| formula | system | theory | remark | result |
|---|---|---|---|---|
| CCCHCO(a) → CHCC(a) + CO(a) on the ruthenium (101̄1) surface | - | RPBE//rev-vdW-DF2 | - | activation barrier relative to the adsorbed reactant 0.27 eV |
| ligand dissociation over Si-terminated TaSi₂(101̄2) (*Ta(CH₃C(CH₂)(CH₃)N) → *Ta + *CH₃C(CH₂)(CH₃)N) | - | rev-vdW-DF2 | this method missed its lab check; the saddle has no imaginary mode on a rigid slab; the surface itself rearranges | activation barrier relative to the adsorbed reactant 1.60 eV |
| fragmentation CHCHC(a) → CHC(a) + CH(a) on (210)-oriented TiSi with silicon termination (axis convention b < c < a) | - | r2SCAN+rVV10//rev-vdW-DF2 | the same calculation in rev-vdW-DF2 missed its lab check | activation barrier relative to the adsorbed reactant 1.43 eV |
| NH₂* → NH* + H* step on the Ni-terminated δ-Ni₂Si(100) slab (axes b < a < c) | - | rev-vdW-DF2 | this method missed its lab check | activation barrier relative to the adsorbed reactant 1.53 eV |
| reaction Al(MeCp)* → Al* + (MeCp)* on Al/Sc-terminated Al3Sc(111) | - | optB88-vdW//rev-vdW-DF2 | the same calculation in rev-vdW-DF2 missed its lab check; DFT didn't follow the whole path | activation barrier relative to the adsorbed reactant 0.31 eV; TS energy vs. gas-phase reactant -1.50 eV |
| the reaction MoO(C2H5)F3* → MoO(C2H4)F3* + H* on Mo(110) | - | r2SCAN+rVV10//rev-vdW-DF2 | the same calculation in rev-vdW-DF2 missed its lab check | activation barrier relative to the adsorbed reactant 0.68 eV |
| the reaction cyclo[CH(SiCl3)CHCHCHCH]* → cyclo[CH(SiCl2)CHCHCHCH]* + Cl* on Si-terminated tetragonal MoSi2(112) | - | rev-vdW-DF2 | this method missed its lab check | activation barrier relative to the adsorbed reactant 1.63 eV; TS energy vs. gas-phase reactant -0.28 eV |
| CH₃C(N)NC(CH₂)CH₂(a) → CH₂C(CH₂)N(a) + CH₃CN(a) on the copper (111) surface | - | RPBE//rev-vdW-DF2 | - | activation barrier relative to the adsorbed reactant 1.32 eV |
| elementary step Ti(CH₃)* → Ti(CH₂)* + H* at the N/Ti-terminated (100) surface of TiN | - | rev-vdW-DF2 | this method missed its lab check; the program warned about an electronic state; the barrier may be too low, as DFT didn't follow the whole path; the top lies below the separated reactants or products | activation barrier relative to the adsorbed reactant 0.59 eV |
| reaction Ir(cyclo[CCHCHCHCH])(CO)2* → Ir(CO)2* + cyclo[CCHCHCHCH]* on Si-terminated IrSi(011) (axes b < a < c) | - | r2SCAN+rVV10//rev-vdW-DF2 | the same calculation in rev-vdW-DF2 missed its lab check | activation barrier relative to the adsorbed reactant 0.86 eV |
| reaction Al(N(CH3)2)I2* → Al(N(CH3)2)I* + I* on Al-terminated θ-CuAl2(001) | - | optB88-vdW//rev-vdW-DF2 | the same calculation in rev-vdW-DF2 missed its lab check | activation barrier relative to the adsorbed reactant 0.09 eV; TS energy vs. gas-phase reactant -2.42 eV |
| the reaction cyclo[CCH(O)CHCHCHCH]* → cyclo[CCCH(O)CHCHCH]* + H* on Rh(211) | - | optB88-vdW//rev-vdW-DF2 | the same calculation in rev-vdW-DF2 missed its lab check | activation barrier relative to the adsorbed reactant 0.70 eV |
| the reaction HCl* → Cl* + H* on Mo/N-terminated β-Mo2N(001) | - | optB88-vdW//rev-vdW-DF2 | the same calculation in rev-vdW-DF2 missed its lab check | activation barrier relative to the adsorbed reactant 0.08 eV; TS energy vs. gas-phase reactant -0.39 eV |
| the reaction H2* → 2 H* on Co/Si-terminated CoSi(100) | - | RPBE//rev-vdW-DF2 | - | activation barrier relative to the adsorbed reactant 0.47 eV; TS energy vs. gas-phase reactant 0.03 eV |
| fluorine loss from adsorbed SiHF (SiHF* → SiH* + F*) on the Si/Ti-terminated C54-TiSi₂(131) slab with bulk axes a < b < c | - | r2SCAN+rVV10//rev-vdW-DF2 | the same calculation in rev-vdW-DF2 missed its lab check; the saddle is mainly another motion than the bond's breaking | activation barrier relative to the adsorbed reactant 0.20 eV |
| Ta(NH₂)(HI)I₃(ads) → Ta(NH₂)I₃(ads) + HI(ads) on ε-TaN(101̄1) (N termination) | - | rev-vdW-DF2 | this method missed its lab check; further bonds break past the saddle | activation barrier relative to the adsorbed reactant 0.20 eV |
| the reaction IrCl3* → IrCl2* + Cl* on Ir(111) | - | optB88-vdW//rev-vdW-DF2 | the same calculation in rev-vdW-DF2 missed its lab check; it probably has a faster way to split | activation barrier relative to the adsorbed reactant 0.36 eV; TS energy vs. gas-phase reactant -4.21 eV |
| elementary step CH₃N(CH₃)CHCH₂* → CH₃N(CH₃)CCH₂* + H* at the Al/Ni-terminated (110) surface of NiAl | - | RPBE//rev-vdW-DF2 | the reactant is unbound in this method, so this means little | activation barrier relative to the adsorbed reactant 1.10 eV |
| scission of CH₂CHC* into CHCHC* and H* on the (011) face of PtSi terminated by Si (axes b < a < c) | - | RPBE//rev-vdW-DF2 | - | activation barrier relative to the adsorbed reactant 1.57 eV |
| surface decomposition of SiCl₃* to SiCl₂* + Cl* on the Si termination of CoSi₂(111) | - | optB88-vdW//rev-vdW-DF2 | the same calculation in rev-vdW-DF2 missed its lab check | activation barrier relative to the adsorbed reactant 0.39 eV |
| cyclo[CH(SiCl)CHCHCHCH](a) → Cp(a) + SiCl(a) step on a NiSi(111) slab with mixed Ni–Si termination | - | r2SCAN+rVV10//rev-vdW-DF2 | the same calculation in rev-vdW-DF2 missed its lab check; the saddle has no imaginary mode on a rigid slab | activation barrier relative to the adsorbed reactant 0.65 eV |
| reaction Ni(Me-amd)* → Ni* + Me-amd* on Ni(111) | Me-amd: N,N'-dimethylacetamidinate | RPBE//rev-vdW-DF2 | - | activation barrier relative to the adsorbed reactant 0.33 eV |
| the reaction AlH2Br* → AlHBr* + H* on Al-terminated Al3Ta(110) | - | rev-vdW-DF2 | this method missed its lab check; the top lies below the separated reactants or products | activation barrier relative to the adsorbed reactant 0.54 eV; TS energy vs. gas-phase reactant -1.63 eV |
| reaction W((CH3)3CN)* → W(CH3C(CH2)(CH3)N)* + H* on W(110) | - | rev-vdW-DF2 | this method missed its lab check; a bond is so stretched that an adsorbate may be little more than its pieces; a ligand is bound by another atom than usual; the barrier may be far too high, as the path may not begin at the reactant's lowest pose | activation barrier relative to the adsorbed reactant 1.26 eV |